First-principles data

With rev-vdW-DF2, we obtain for CH3O adsorbed on the (110) face of molybdenum with an existing adlayer of 2.3 acac/nm² (1.75 nm² cell, acac: acetylacetonate) (remark: the layer has a lower arrangement that the search missed) a shortest O–Mo bond length between adsorbate and surface of 2.11 Å, a C–H bond length in the adsorbate of 1.10 Å and a C–O bond length in the adsorbate of 1.43 Å.